First-principles data

compound & symmetry & theory & mean electron effective mass [m_e] \\
\hline
C7H8N4Te & P21 & HSE06+D3(BJ) & 4.12 \\